- Ag4AuGa4 (space group I4/mmm): r²SCAN hyperbolic spectral bandwidth Δ(ħω) 0.00 eV, mean ε2 over 800–2500 nm (interband only, no Drude term) 72
- Rh5PdIn6 (space group Cmmm): r²SCAN hyperbolic spectral bandwidth Δ(ħω) 0.00 eV, mean ε2 over 800–2500 nm (interband only, no Drude term) 19